DFT results

Q: What does HSE06 hybrid DFT give for an oxygen vacancy (VO) in o-hafnium dioxide [Pca2$_{1}$, #29] (charge +1, spin 1/2, on the O site with 3 Hf at a mean 2.10 Å, about C1 symmetry, nucleus: O with 3 Hf at 2.01 to 2.19 Å, 3.73 Å from the atom with the most spin) (remark: the electron may be partly the host's own)?
A: The principal ¹⁷O hyperfine value (smallest in size) is -6.01 MHz, the principal ¹⁷O hyperfine value (middle in size) is -6.19 MHz, the principal ¹⁷O hyperfine value (largest in size) is -12.8 MHz and the core-polarization part of the isotropic ¹⁷O hyperfine coupling is 1.49 MHz.

Q: What does HSE06 hybrid DFT give for a carbon–hydrogen defect pair (C$_\text{O}$–H$_\text{i}$) in alpha-aluminium oxide [R-3c, #167] (charge 0, spin 1/2, about C1 symmetry, nucleus: O with 4 Al at 1.87 to 1.99 Å, 2.7 Å from the atom with the most spin)?
A: The principal ¹⁷O hyperfine value (smallest in size) is -16.3 MHz, the principal ¹⁷O hyperfine value (middle in size) is -16.3 MHz, the principal ¹⁷O hyperfine value (largest in size) is -35.5 MHz and the core-polarization part of the isotropic ¹⁷O hyperfine coupling is 4.80 MHz.

Task: estimate the HSE06 hybrid DFT result for a copper–vacancy defect pair (CuZn–VO) in ZnO (zinc(II) oxide) (charge +2, spin 1/2, about Cs symmetry, nucleus: O with 1 Cu at 1.89 Å and 3 Zn at 1.99 to 2.02 Å, 1.89 Å from the atom with the most spin).
Answer: principal ¹⁷O hyperfine value (smallest in size) -24.3 MHz, principal ¹⁷O hyperfine value (middle in size) -24.6 MHz, principal ¹⁷O hyperfine value (largest in size) -81.9 MHz and core-polarization part of the isotropic ¹⁷O hyperfine coupling 15.5 MHz

Q: What does HSE06 hybrid DFT give for an oxygen–vacancy defect pair (ON–VAl) in AlN (aluminum nitride) (charge +1, spin 3/2, about Cs symmetry, nucleus: O with 3 Al at 1.83 to 1.84 Å, part of the defect, 3.49 Å from the atom with the most spin) (remark: a state with opposed spins is lower; the ground state is unsure)?
A: The principal ¹⁷O hyperfine value (smallest in size) is -0.23 MHz, the principal ¹⁷O hyperfine value (middle in size) is -0.27 MHz, the principal ¹⁷O hyperfine value (largest in size) is -2.37 MHz and the core-polarization part of the isotropic ¹⁷O hyperfine coupling is 0.54 MHz.

Task: estimate the HSE06 hybrid DFT result for a fluorine–phosphorus defect pair (FO–PSi) in low quartz (silicon dioxide) (charge -1, spin 1/2, about C1 symmetry, nucleus: O with 2 Si at 1.60 to 1.67 Å, 3.69 Å from the atom with the most spin) (remark: this charge is never the stable one).
Answer: principal ¹⁷O hyperfine value (smallest in size) -17.9 MHz, principal ¹⁷O hyperfine value (middle in size) -18.2 MHz, principal ¹⁷O hyperfine value (largest in size) -33.1 MHz and core-polarization part of the isotropic ¹⁷O hyperfine coupling 3.58 MHz

Task: estimate the HSE06 hybrid DFT result for a hafnium vacancy (VHf) in zircon-type hafnium orthosilicate (charge -1, spin 1/2, about C1 symmetry, nucleus: O with 1 Si at 1.69 Å and 1 Hf at 2.36 Å, with the most spin) (remark: this charge is never the stable one).
Answer: principal ¹⁷O hyperfine value (smallest in size) 87.8 MHz, principal ¹⁷O hyperfine value (middle in size) 91.1 MHz, principal ¹⁷O hyperfine value (largest in size) -301 MHz and core-polarization part of the isotropic ¹⁷O hyperfine coupling 109 MHz

Task: estimate the HSE06 hybrid DFT result for F on O's site next to interstitial H in monoclinic ZrO2 [P21/c] (charge +1, spin 1/2, on the O site with 3 Zr at a mean 2.09 Å, about C1 symmetry, nucleus: O with 4 Zr at 2.17 to 2.25 Å, 2.21 Å from the atom with the most spin) (remark: this charge is never the stable one).
Answer: principal ¹⁷O hyperfine value (smallest in size) 2.10 MHz, principal ¹⁷O hyperfine value (middle in size) 2.69 MHz, principal ¹⁷O hyperfine value (largest in size) -7.12 MHz and core-polarization part of the isotropic ¹⁷O hyperfine coupling 1.32 MHz

Q: What does HSE06 hybrid DFT give for a substitutional chromium impurity at the gallium site (CrGa) in beta-gallia [C2/m, #12] (charge +2, spin 1/2, on the Ga site with 4 O at a mean 1.84 Å, about Cs symmetry, nucleus: O with 1 Cr at 1.69 Å and 1 Ga at 2.14 Å, 1.69 Å from the atom with the most spin)?
A: The principal ¹⁷O hyperfine value (smallest in size) is 9.09 MHz, the principal ¹⁷O hyperfine value (middle in size) is 11.8 MHz, the principal ¹⁷O hyperfine value (largest in size) is -15.9 MHz and the core-polarization part of the isotropic ¹⁷O hyperfine coupling is -2.90 MHz.

Task: estimate the HSE06 hybrid DFT result for a substitutional germanium impurity at the hafnium site (GeHf) in ordered Hf$_{0.5}$Zr$_{0.5}$O$_{2}$ [Pc, #7] (polar orthorhombic phase, Hf and Zr in alternate (001) planes, charge +1, spin 1/2, about C1 symmetry, nucleus: O with 2 Hf at 2.01 to 2.24 Å and 1 Zr at 2.15 Å, 2.76 Å from the atom with the most spin).
Answer: principal ¹⁷O hyperfine value (smallest in size) -0.34 MHz, principal ¹⁷O hyperfine value (middle in size) -0.51 MHz, principal ¹⁷O hyperfine value (largest in size) -22.9 MHz and core-polarization part of the isotropic ¹⁷O hyperfine coupling 6.22 MHz

Task: estimate the HSE06 hybrid DFT result for a substitutional manganese impurity at the indium site (MnIn) in bixbyite indium sesquioxide (charge +1, spin 3/2, on the In site with 6 O at a mean 2.18 Å, about S6 symmetry, nucleus: O with 4 In at 2.12 to 2.24 Å, 4.06 Å from the atom with the most spin, mean of 6 alike).
Answer: principal ¹⁷O hyperfine value (smallest in size) -0.56 MHz, principal ¹⁷O hyperfine value (middle in size) -0.94 MHz, principal ¹⁷O hyperfine value (largest in size) -1.57 MHz and core-polarization part of the isotropic ¹⁷O hyperfine coupling 0.20 MHz

Q: What does HSE06 hybrid DFT give for N on O's site next to interstitial H in rutile SnO2 [P42/mnm] (charge +1, spin 1/2, about Cs symmetry, nucleus: O with 3 Sn at 2.06 to 2.07 Å, 2.93 Å from the atom with the most spin, mean of 2 alike) (remark: a lower, rearranged state exists)?
A: The principal ¹⁷O hyperfine value (smallest in size) is 1.13 MHz, the principal ¹⁷O hyperfine value (middle in size) is 1.46 MHz, the principal ¹⁷O hyperfine value (largest in size) is -3.54 MHz and the core-polarization part of the isotropic ¹⁷O hyperfine coupling is 0.93 MHz.

Task: estimate the HSE06 hybrid DFT result for a boron–vacancy defect pair (BSi–VO) in sinoite (disilicon dinitride oxide) (charge 0, spin 1/2, about C1 symmetry, nucleus: O with 2 Si at 1.62 Å, 4.21 Å from the atom with the most spin).
Answer: principal ¹⁷O hyperfine value (smallest in size) -2.51 MHz, principal ¹⁷O hyperfine value (middle in size) -2.59 MHz, principal ¹⁷O hyperfine value (largest in size) -4.74 MHz and core-polarization part of the isotropic ¹⁷O hyperfine coupling 0.48 MHz